First-principles data

The band of the symmetric N-H stretch of weakly hydrogen-bonded NH2 bonded to Si (2 modes per cell) at the reacting site after the step N-MoF5* + NH3 → N-MoF4(NH2)* + HF (earlier: MoF6 binds at N-H and loses F as HF; one surface proton had also moved) on β-Si3N4(0001) with NH2 and NH coverages of 6.0 and 6.0 nm⁻² (1.5 nm² cell) was studied in rev-vdW-DF2 (remark: not checked against measurements; the product may have lower forms), where its IR intensity per cell with the field normal to the surface equals 7.2 km/mol. Within rev-vdW-DF2, the band of the antisymmetric N-C stretch of CH3 bonded to N (mixed with the rock of CH3 bonded to C; 2 modes per cell) at the reacting site after the step O-H* + Mo(NtBu)2(NMe2)2 → O-Mo(NtBu)2(NMe2)* + HNMe2 on α-cristobalite SiO2(101) surface with 4.9 single silanol groups per nm² (1.6 nm² cell) (remark: not checked against measurements; the product may have lower forms) is found to have an IR intensity per cell with the field normal to the surface of 1.1 km/mol. Within r2SCAN+rVV10, the band of the symmetric La-F stretch of F bonded to two La (mixed with the antisymmetric La-F stretch of F bonded to four La; antisymmetric La-F stretch of F bonded to three La; one mode per cell) on fluorinated hexagonal La2O3(0001), with 15.0 F per nm² (1.2 nm² cell) (remark: not checked against measurements; one of several forms of this termination; less sure, as it couples to atoms that were held) is found to have an IR intensity per cell with the field normal to the surface of 4.8 km/mol. The band of the symmetric P-H stretch of PH2 bonded to Si (one mode per cell) at the reacting site after the step PH3(g) → PH2* + H* (at the two atoms of one dimer (bare Si and bare Si)) on Si0.25Ge0.75(001)-2×1 (clean) (2.5 nm² cell) was studied in DFT (PBEsol) (remark: not checked against measurements; the product may have lower forms), where its IR intensity per cell with the field normal to the surface equals 1.9 km/mol. The band of the antisymmetric Si-C stretch of CH3 bonded to Si (mixed with the rock of CH3 bonded to Si; 2 modes per cell) at the reacting site after the step SiMe3(NMe2) → SiMe3* + NMe2* on pristine Cu(111) (0.9 nm² cell) was studied in r2SCAN+rVV10 (remark: not checked against measurements; the product may have lower forms), where its IR intensity per cell with the field normal to the surface equals 0.1 km/mol. Within DFT (PBEsol), the band of the C-H stretch of CH bonded to two C (5 modes per cell) at the reacting site after the step Si-H* + SiPh(OMe)3 → Si-SiPh(OMe)2* + MeOH on H-saturated Si(100)-2×1 (two H per dimer, one on each Si) (1.2 nm² cell) (remark: not checked against measurements; the product may have lower forms) is found to have an IR intensity per cell with the field normal to the surface of 8.1 km/mol. Within DFT (PBEsol), the band of the symmetric N-C stretch of CH3 bonded to N (mixed with the rock of CH3 bonded to N; one mode per cell) at the reacting site after the step SiMe3(NMe2) → SiMe3* + NMe2* on bare Al(111) (1.1 nm² cell) (remark: not checked against measurements; the product may have lower forms) is found to have an IR intensity per cell with the field normal to the surface of 17 km/mol. The band of the antisymmetric deformation of CH3 bonded to two Ru (mixed with the umbrella of CH3 bonded to two Ru; the higher in wavenumber of 2 such; one mode per cell) at the reacting site after the step AlMe3 → AlMe2* + Me* on bare Ru(0001) (1.0 nm² cell) was studied in rev-vdW-DF2 (remark: not checked against measurements; the product may have lower forms), where its IR intensity per cell with the field normal to the surface equals 0.2 km/mol. Within DFT (PBEsol), the band of the wag of SiH2 bonded to Ge and Si (mixed with the twist of SiH2 bonded to Ge and Si; rock of SiH3 bonded to Si; one mode per cell) at the reacting site after the step Si2H6(g) → Si2H5* + H* (at neighbouring atoms of two dimers in one row (bare Ge and bare Ge)) on clean Ge(001)-(2×1) surface (2.6 nm² cell) (remark: not checked against measurements; the product may have lower forms; rough, from few k-points) is found to have an infrared intensity per cell, sum of the two in-plane polarizations of 620 km/mol. Within DFT (PBEsol), the band of the skeletal bend at CH bonded to two C and three Mo (the 5th highest in wavenumber of 5 such; one mode per cell) at the reacting site after the step Pt(MeCp)Me3 → Pt(MeCp)Me2* + Me* on pristine Mo(110) (1.1 nm² cell) (remark: not checked against measurements; other bonds also changed, which the equation doesn't show; the product may have lower forms) is found to have an IR intensity per cell with the field normal to the surface of 0.0 km/mol. Within r2SCAN+rVV10, the band of the N-H stretch of weakly hydrogen-bonded NH bonded to three Ga (one mode per cell) at the reacting site after the step N-H* + HfCl4 → N-HfCl3* + HCl on GaN(10-10), with one NH2 on each top Ga and one H on each top N (1.0 nm² cell) (remark: not checked against measurements; the product may have lower forms) is found to have an IR intensity per cell with the field normal to the surface of 30 km/mol. The band of the Ga-O stretch of O bonded to two Ga and two Zn (one mode per cell) at the reacting site before the step O-H* + O-ZnEt* → (O)2Zn* + C2H6 (earlier: ZnEt2 binds at O-H and loses Et as C2H6) on a-InGaZnO4 (6.9 OH/nm²) (1.2 nm² cell) was studied in rev-vdW-DF2 (remark: not checked against measurements; one small patch, and a learned potential made the glass; less sure, as it couples to atoms that were held), where its IR intensity per cell with the field normal to the surface equals 14 km/mol. Within r2SCAN+rVV10, the band of the symmetric Ir-O stretch of O bonded to three Ir (one mode per cell) at the reacting site after the step RuO4 → RuO3* + O* on pristine Ir(111) (1.0 nm² cell) (remark: not checked against measurements; the product may have lower forms) is found to have an IR intensity per cell with the field normal to the surface of 2.0 km/mol. Within r2SCAN+rVV10, the band of the antisymmetric deformation of CH3 bonded to S (2 modes per cell) at the reacting site after the step OH* + MeSO3H → O3SMe* + H2O on hydroxylated monoclinic HfO2(-111), with 2.3 terminal OH and 2.3 bridging OH per nm² (1.3 nm² cell) (remark: not checked against measurements; the product may have lower forms) is found to have an IR intensity per cell with the field normal to the surface of 1.2 km/mol. The band of the wag of CH2 bonded to C and N (3 modes per cell) at the reacting site after the step Si-H* + Hf(NEtMe)4 → Si-Hf(NEtMe)3* + HNEtMe on Si0.5Ge0.5(100)-(2×1), with one H on each dimer atom (1.2 nm² cell) was studied in DFT (PBEsol) (remark: not checked against measurements; one random arrangement of the alloy; the product may have lower forms), where its IR intensity per cell with the field normal to the surface equals 7.4 km/mol. Within rev-vdW-DF2, the band of the Sn-O stretch of O bonded to Mo and two Sn (3 modes per cell) at the reacting site after the step MoO2Cl2 → MoO2Cl* + Cl* on pristine rutile SnO2(110) surface (1.3 nm² cell) (remark: not checked against measurements; the product may have lower forms; less sure, as it couples to atoms that were held) is found to have an IR intensity per cell with the field normal to the surface of 22 km/mol. The band of the antisymmetric C-H stretch of CH3 bonded to Al (2 modes per cell) at the reacting site after the step AlMe3 → AlMe2* + Me* on pristine Rh(111) (1.0 nm² cell) was studied in r2SCAN+rVV10 (remark: not checked against measurements; the product may have lower forms), where its IR intensity per cell with the field normal to the surface equals 0.6 km/mol. Within DFT (PBEsol), the band of the Zn-O stretch of OH2 bonded to Zn (mixed with the antisymmetric Zn-O stretch of OH bonded to three Zn; 4 modes per cell) on hydroxylated (10-10) surface of wurtzite ZnO (3.0 terminal OH/nm², 3.0 bridging OH/nm², 3.0 H2O/nm²) (1.3 nm² cell) (remark: not checked against measurements) is found to have an IR intensity per cell with the field normal to the surface of 19 km/mol.